Simulation summary

r2SCAN meta-GGA run on orthorhombic NTi3Zr (Cmcm, No. 63) finished: shear modulus G = 64 GPa, Young's modulus E = 164 GPa